First-principles data

Within r2SCAN meta-GGA, a Ba substitutional on Zn in ordered ZnSe0.25S0.75 (P-43m) (an ordered alloy) is found to have a Q_Bader(Ba), q = 0 of 1.43 e.